Simulation summary

| compound | method | remark | Schottky barrier Φn [eV] | Schottky barrier Φp [eV] | lab value |
|---|---|---|---|---|---|
| cubic HfRu (100)/tetragonal PtS (101) | r²SCAN+rVV10 with HSE06 band edges | this method failed a lab check: a barrier's change between two metals on one substrate | 0.787 | 0.780 | - |
| Au on ZnS(110) | r²SCAN with HSE06 band edges | this method failed a lab check: a barrier's change between two contacts on one III–V crystal; this method failed a lab check: a barrier's change between two nitrides or other such compounds on Si or Ge | 1.60 | 1.76 | Au on ZnS: Schottky barrier for electrons 2 eV (300 K, n-type) |